amorphous HfO2 with 6.7 OH/nm², reaction O-H* + HfCp(NMe2)3 → O-Hf(C5H5)(NMe2)2* + HNMe2 (HfCp(NMe2)3 = (cyclopentadienyl)tris(dimethylamido)hafnium) at a full inhibitor layer of trimethoxy(phenyl)silane (bound by SiPh(OMe)3 + H* → SiC8H11O2* + CH4O; 2.5 per nm²), less one molecule per cell,, 1.19 nm² cell by r2SCAN+rVV10 (remark: a surface atom is drawn up, over an unknown barrier; an unconfirmed saddle; one patch of a glass that a learned potential made; the reference layer relaxed to a lower form) → reacting H-N distance at the transition state 1.46 Å, reacting Hf-O distance at the transition state 2.35 Å, reacting O-H distance at the transition state 1.08 Å, reacting Hf-N distance at the transition state 2.20 Å
clean W(110) surface, tetrakis(dimethylamido)hafnium adsorbed on a full inhibitor layer of diethyl disulfide (bound by Et2S2 → 2 C2H5S*; 2.7 per nm²), less one molecule per cell,, 1.48 nm² cell by transition-state theory on r2SCAN+rVV10 (remark: not checked against measurements; with estimated vibrations) → Arrhenius activation energy of molecular desorption at 250 °C 0.80 eV, log10 of the prefactor of molecular desorption in s⁻¹ at 250 °C 19.1, log10 k_des (k_des in s⁻¹) for desorption of the intact molecule at 150 °C 9.5, log10 k_des (k_des in s⁻¹) for desorption of the intact molecule at 250 °C 11.4, log10 k_des (k_des in s⁻¹) for desorption of the intact molecule at 350 °C 12.6
bare TiN(100) slab, reaction [C4H10N]* + Mo(CO)6 → [C4H10N]Mo(CO)5* + CO at a full inhibitor layer of butylamine (bound by BuNH2 → C4H10N* + ½ H2; 5.6 per nm²), 1.78 nm² cell by r2SCAN+rVV10 (remark: not checked against measurements; from a constrained structure, not a true saddle) → apparent barrier (transition state vs. separated reactants) 3.33 eV
amorphous SiO2 with 4.1 OH per nm², tricarbonyl(trimethylenemethane)ruthenium adsorbed on a full inhibitor layer of benzoic acid (bound by PhCOOH + OH* → C7H5O2* + H2O; 3.4 per nm²), less one molecule per cell,, 1.45 nm² cell, gas at 10 Pa by transition-state theory on rev-vdW-DF2//r2SCAN+rVV10 (remark: not checked against measurements; one patch of a glass that a learned potential made; the slab has a lower form; with estimated vibrations) → log₁₀ of the equilibrium fractional surface coverage of the undissociated molecule at 250 °C, reactions excluded -7.2